Computed values

1. tetragonal Y5RhPd4 (space group #123), (110) surface, 7.3 Å film: r²SCAN E_vac − E_F 3.40 eV